Task: estimate the LDA result for SnGeSe2 (R-3m) (-1.2% biaxial strain in the (0001) plane).
Answer: cell volume per atom 23.0 Å^3/atom

Task: estimate the PBE result for AuIn (P4/mmm, #123).
Answer: DOS within ~0.2 eV of EF 0.417 states/eV per atom

Task: estimate the vdW-DF result for CdI2-type ferrous bromide.
Answer: DOS within ~0.2 eV of EF 1.166 states/eV per atom, Fermi-surface average of vF 1.001 10⁵ m/s, spin polarisation in the vicinity of the Fermi level -100 % and maximum atom-resolved spin moment 3.582 Bohr magnetons
In the lab, it shows an ordered moment of 4.4 μB (hexagonal, for Fe, neutron diffraction).

Task: estimate the revPBE+D3(BJ) result for a 2D form of In2GaAlSe6.
Answer: calculated band gap 1.20 eV

Task: estimate the GW (G₀W₀@LDA) result for ordered In0.5Al0.5Sb (P-4m2, #115).
Answer: calculated band gap 1.20 eV

Task: estimate the HSE06 result for wurtzite Si0.5Ge0.5.
Answer: calculated band gap 1.01 eV
Experimentally, Si0.5Ge0.5 (alloy, amorphous) has an optical gap of 1.45 eV (film, hydrogenated a-Si,Ge:H, about 50 at.% Ge, glow discharge, Tauc plot).

Q: What does PBEsol give for Sc2B3N5 (C2, #5) (keeping the Al2B3N5 lattice)?
A: The mean nearest-neighbour distance is 1.619 Å and the ⟨d⟩ from the Sc site to its 4 NNs is 1.991 Å.

Q: What does PBE give for GeSiO4 (P21)?
A: The formation energy per atom is -2.08 eV atom⁻¹.

Q: What does PBEsol give for MnNi (Amm2) (+3% uniaxial strain along [010])?
A: The a is 3.995 Å, the b-axis lattice constant is 2.583 Å, the cell parameter along the c axis is 4.219 Å, the volumetric mass density is 8.669 g/cm3, the mean nearest-neighbour distance is 2.467 Å and the smallest first-neighbour distance of manganese is 2.467 Å.

Q: What does HSE06 give for BaPbTi2O6 (Pmm2) (-3% biaxial strain in the (100) plane)?
A: The calculated band gap is 3.62 eV.

Task: estimate the r²SCAN result for HfZrTi2Ge4Si4 (C222, #21).
Answer: largest Ti–ligand distance in the first coordination shell 2.962 Å

Q: What does PET-OMat-S (machine-learned potential) give for ordered Hf0.5Ti0.5O2 (Pc, #7) (ε_[001] = -1.5%, uniaxial)?
A: The strain energy Es is 2.295 meV per atom and the uniaxial stress (tension positive) is -4.509 GPa.

Q: What does PET-MAD-S 1.6 (machine-learned potential) give for CdZnW2O8 (P2, #3) (remark: without LO-TO splitting)?
A: The top zone-centre optical mode is 876 cm^-1.

Task: estimate the PBEsol result for Cd2MgTe3 (I-4m2).
Answer: Debye temperature from elastic constants 165.2 K

Task: estimate the PBE result for Ga2AlP2As (P3m1, #156) (ε_biax = -3.6% in the (0001) plane).
Answer: directionally averaged hole effective mass (harmonic mean) 0.232 m_e, strain energy Es 32.25 meV per atom and direction-averaged in-plane stress σip (positive for tension) -6.972 GPa

Task: estimate the PBE result for Ag2PbTiO4 (I-4m2, #119).
Answer: volumetric mass density 7.732 g/cm3, mean nearest-neighbour distance 2.162 Å, a 4.482 Å, cell parameter along the c axis 11.44 Å and ⟨d⟩ from the Ag site to its 4 NNs 2.342 Å